First-principles data

Cs3Ce2ThTe6 (cesium cerium thorium telluride) (C2/m) by r2SCAN+rVV10 => largest magnetic moment from the spin density integrated over an atomic sphere 1.19 μ_B